Simulation summary

Q: What does DFT-LDA give for I substituting for Cl in a sheet of HfS2Cl2 (1 in 12) (remark: doubtful)?
A: The CBM depth below vacuum is 4.44 eV.

Task: estimate the rev-vdW-DF2 result for a (010)-oriented surface of ordered Hg$_{0.4}$Zn$_{0.6}$Se$_{0.8}$Te$_{0.2}$ in R3m, rhombohedral (film thickness 4.2 Å).
Answer: ionization energy 5.65 eV

Task: estimate the HSE result for Na substituting for In in InGaZnO4 in R3m (1 in 7) (remark: doubtful: it includes the strain energy of another functional's geometry).
Answer: substitutional energy 5.59 eV

Q: What does r2SCAN+rVV10 give for a sheet of PtSnNb2S8 in Pm (1 layer)?
A: The cleavage energy E$_{cl}$ is 0.34 J/m².

Task: estimate the MGGAC result for a neutral tantalum-on-molybdenum antisite defect in Ta$_{2}$MoSi$_{2}$C$_{5}$ in P3m1, trigonal (cell size N$_{atoms}$ = 40).
Answer: DOS within ~0.4 eV of E$_{F}$ 0.393 states/eV per atom

Q: What does WC give for ordered Ba$_{4}$Si$_{0.5}$Ge$_{0.5}$Br$_{4}$ in P-1, triclinic (remark: doubtful: it includes the strain energy of another functional's geometry)?
A: The E$_{mix}$ (ref. Ba$_{4}$SiBr$_{4}$ and Ba$_{4}$GeBr$_{4}$, both C2/m) is 0.022 meV per atom.

Q: What does rev-vdW-DF2 give for a neutral selenium-on-sulfur antisite defect in PtSSe in P-3m1, trigonal (cell size N$_{atoms}$ = 24)?
A: The DOS within ~0.4 eV of E$_{F}$ is 0.246 states/eV per atom.

Task: estimate the WC result for a nitrogen substitutional on oxygen (site 4 of 4) in ScTaO$_{4}$ in P2$_{1}$, monoclinic (with 12.5% nitrogen).
Answer: net magnetic moment of the simulation cell (spin only) 1 Bohr magnetons and maximum atom-resolved spin moment 0.250 Bohr magnetons

Q: What does SCAN0 give for SbTe in P-3m1, trigonal (remark: doubtful)?
A: The theoretical largest E$_{g}$ near the Fermi energy is 0.426 eV and the theoretical energy of the lowest unoccupied state relative to the highest occupied state is 0.426 eV.

Task: estimate the r²SCAN result for a (101)-oriented surface of V$_{5}$Mo$_{4}$Rh in P4/mmm, tetragonal (film thickness 11.9 Å).
Answer: mean NN distance 2.527 Å, film thickness t from the outermost nuclear positions 10.99 Å and shortest nearest-neighbor distance 2.363 Å

Q: What does DFT-LDA give for a (100)-oriented surface of Ti$_{3}$Bi in I4/mcm, tetragonal (film thickness 10.7 Å) (remark: doubtful: it includes the strain energy of another functional's geometry)?
A: The surface energy per unit area is 1.41 J/m².

Q: What does r²SCAN give for YLuGe$_{2}$O$_{7}$ in C2, monoclinic?
A: The formation energy per atom is -2.86 eV atom⁻¹.

Q: What does GGA-PBEsol give for a scandium substitutional on copper (site 1 of 2) in kesterite Cu$_{2}$ZnSnSe$_{4}$ (1 out of 10) (remark: doubtful)?
A: The substitutional energy is -1.65 eV.

Task: estimate the GGA-PBEsol result for a neutral Pt vacancy in Ca2PtAuN in P4/mmm (30-atom cell).
Answer: DOS within ~0.4 eV of E$_{F}$ 0.462 states/eV per atom

Q: What does r2SCAN+rVV10 give for a sheet of Ag2HfCl6 in P-31m (1 layer)?
A: The CBM depth below vacuum is 4.07 eV.

Task: estimate the r2SCAN+rVV10 result for a (10-10)-oriented surface of Ca$_{2}$Au$_{6}$Sb in P-3m1, trigonal (film thickness 22.0 Å).
Answer: DOS within ~0.2 eV of E$_{F}$ 0.313 states/eV per atom

Task: estimate the MACE-MPA-0 (machine-learned potential) result for WCu5PtNi in I4mm.
Answer: formation energy per atom 0.15 eV atom⁻¹

Task: estimate the r2SCAN+rVV10 result for an aluminum substitutional on zinc (next to 1 W, 5 Zn and 8 Zr) in Zr$_{4}$WZn$_{3}$ in P4/mmm, tetragonal (1 out of 12).
Answer: substitutional energy -0.41 eV

Q: What does DD-RSH-CAM give for In$_{2}$Si$_{2}$O$_{7}$ in Fd-3m, cubic?
A: The theoretical largest E$_{g}$ near the Fermi energy is 5.257 eV and the theoretical energy of the lowest unoccupied state relative to the highest occupied state is 5.257 eV.

Q: What does r2SCAN+SOC give for a (010)-oriented surface of Nb$_{3}$WMo$_{2}$ in Cm, monoclinic (film thickness 9.6 Å)?
A: The work function φ is 3.89 eV.

Q: What does GGA-PBEsol give for a slab model of the (110) surface of Sc$_{2}$CoGa (about 9 Å thick, with aluminum in place of the outermost gallium)?
A: The DOS within ~0.2 eV of E$_{F}$ is 0.937 states/eV per atom.

Q: What does r²SCAN give for the (110) surface of RuPtP in F-43m (15.7 Å film) (remark: doubtful)?
A: The DOS within ~0.2 eV of E$_{F}$ is 0.469 states/eV per atom.

Task: estimate the r²SCAN result for a neutral molybdenum monovacancy (6-fold site) in ZrMoN$_{2}$ in P31m, trigonal (cell size N$_{atoms}$ = 36).
Answer: average outward relaxation of the first-neighbor shell around the defect 0.114 Å and maximum host-atom displacement Δr$_{max}$ 0.203 Å

Q: What does vdW-DF-cx give for Si substituting for Bi in KBiO2 in C2/c (1 in 8)?
A: The theoretical largest E$_{g}$ near the Fermi energy is 1.716 eV and the theoretical energy of the lowest unoccupied state relative to the highest occupied state is 0.000 eV.